Computed values

indium gallium zinc oxide [P2/m], N interstitial (N(i)), ordered cations, spin moment of 0 μB in the +5 charge state and 1 μB in the +4 charge state by HISS + one-dimensional multiphonon theory with HSE06 coupling (remark: one charge is never the lowest (negative U); an unsure charge correction; other routes probably dominate; such values missed their lab check badly, and real capture can be far faster) -> direct non-radiative multiphonon capture cross-section for electrons at 300 K, defect initially in charge state +5 2.9e-22 cm²
gas-phase reaction Ti(MeCp)(OEt)3 → Ti(MeCp)(OEt)2 + OEt by a collision-limit estimate on r2SCAN-D4//PBE0-D3(BJ) (remark: not checked against measurements) -> upper-bound log10 k(p→∞) at 200 °C, with k in s⁻¹ -19.1, upper-bound log10 k(p→∞) at 300 °C, with k in s⁻¹ -12.1, upper-bound log10 k(p→∞) at 400 °C, with k in s⁻¹ -7.2
B2 nickel monoaluminide by r2SCAN+rVV10//rev-vdW-DF2 -> Δ_fH at T = 298 K within the harmonic approximation -0.667 eV atom⁻¹
reactant complex of the gas-phase protolysis WH2Cp2 + HCl → WHCp2Cl + H2, spin-zero state by PW6B95-D3(BJ)//ωB97X-D3(BJ) (remark: not checked against measurements) -> enthalpy change from the free reactants at 298 K -33.5 kJ mol⁻¹
parallel bilayer of WS2 on MoS2 sliding from AbA BcB to AbA CaC stacking, stacking listed bottom to top, anions in uppercase, layers strained to a common in-plane lattice constant by optB86b-vdW (remark: not checked against measurements; sensitive to the choice of valence shells) -> layer-layer binding energy in the AbA CaC registry 24.95 meV/Å², interlayer sliding barrier starting from the AbA CaC configuration 15.44 meV per unit cell, E_barrier/area for interlayer sliding from AbA CaC 1.780 meV/Å², sliding barrier (out of AbA BcB stacking) 14.53 meV per unit cell, ideal interlayer shear strength for sliding from AbA CaC stacking 490 MPa
molybdenum [Im-3m] by r2SCAN + spin-orbit coupling (remark: not checked against measurements) -> specific Sharvin conductance, (001) plane 1.22 ×10¹⁵ S/m², specific Sharvin conductance, (110) plane 1.14 ×10¹⁵ S/m², specific Sharvin conductance, (111) plane 1.19 ×10¹⁵ S/m², orientation-averaged ballistic conductance per unit area 1.19 ×10¹⁵ S/m²
gaseous Ru(PhEt)(dmbd), name: (2,3-dimethylbutadiene)(ethylbenzene)ruthenium by ωB97X-D3(BJ) -> charge on the Ru atom from Hirshfeld population analysis (HPA) 0.32 e, Hirshfeld charge on the ethylbenzene ligand -0.02 e, Hirshfeld charge on the 2,3-dimethylbutadiene ligand -0.30 e
the reaction RuO(C2H5)F3* → RuO(C2H4)F3* + H* on Ru(0001) by optB88-vdW//rev-vdW-DF2 (remark: this method puts whole depositions too far uphill) -> reaction energy for separately adsorbed reactants and products -0.06 eV
amorphous SiOCN with 11% H (modelled as Si40O40N18C10H14), reaction Si-O + HF → Si-F + H-O of one molecule with one Si-O bond, at one 1.63 Å bond picked for a low transition state, with the attacked Si bonded to 4 O, and the leaving O to 2 Si at an angle of 144° to the bond by r2SCAN+rVV10 (remark: not checked against measurements; the glass is a bond-switching model) -> E(pre-reaction complex) − E(empty glass) − E(free molecule) -0.60 eV
wurtzite GaN with Ca on 4.17% of the cation sites and Ti on 4.17% of the cation sites, stress-free, one quasi-random Ga44Ca2Ti2N48 cell, single domain by PBEsol (remark: not checked against measurements) -> piezoelectric coefficient e33 0.84 C/m², piezoelectric coefficient e31 -0.41 C/m², piezoelectric coefficient e15 -0.28 C/m², e31,f -0.67 C/m²
gaseous Sn(SiH3)3, name: tris(silyl)tin by ωB97M-V//ωB97X-D3(BJ) -> Sn 5p component of the MO emptied upon vertical ionization 75 %, H 1s component of the MO emptied upon vertical ionization 10 %, Sn 5s component of the MO emptied upon vertical ionization 6 %, Si 3p component of the MO emptied upon vertical ionization 5 %, r_rms (ionized orbital, vertical ionization) 2.0 angstrom
HCOOH adsorbed on bare Ta(110), coverage 0.81 per nm², intact by r2SCAN+rVV10 -> sum of the net atomic Bader charges over the adsorbate -1.26 e, adsorbate-induced work function change -0.77 eV
Σ3 (111)[1-10] symmetric tilt grain boundary in CsCl-type IrAl, tension ⊥ GB, T = 0 K, fixed lateral cell, 32-site bicrystal, min. width 4.2 Å, GB–GB distance 14 Å, E_cut 450 eV, ε vs. clean bicrystal length, tension > 0 by r2SCAN (remark: not fully relaxed) -> tensile stress at 15.75% strain 20.3 GPa, tensile stress at 16.5% strain 19.4 GPa, tensile stress at 18% strain 20.2 GPa
the reaction SiH2I* → SiHI* + H* on Si-terminated PtSi(011) (axes b < a < c) by RPBE//rev-vdW-DF2 (remark: not checked against measurements) -> reaction energy for separately adsorbed reactants and products -0.16 eV
diamond cubic elemental silicon, substitutional Rh (Rh(Si)), 1E20 defects/cc, defect charge +1, free-carrier scattering off by PBEsol (partly with r2SCAN force constants) + T-matrix and Boltzmann transport (remark: the same calculation in r2SCAN missed its lab check on dopants that give free carriers; from a small supercell, whose images affect the defect strongly) -> κ_L (300 K, defect mass perturbation only) 70.7 W m-1 K-1, phonon thermal conductivity at 300 K with defect-induced force-constant changes but no mass difference 96.5 W m-1 K-1
amorphous In-Ga-Zn oxide (In:Ga:Zn = 2:1:1), In atom (bonded to 6 O at 2.15 to 2.23 Å), defect-free, quenched sample 1 by r2SCAN (remark: such values missed their lab check, which had only other elements; a learned potential made the glass; the sign means little, as η is near 1) -> nuclear quadrupole interaction constant C_Q(¹¹⁵In) -61 MHz, η (EFG) 0.94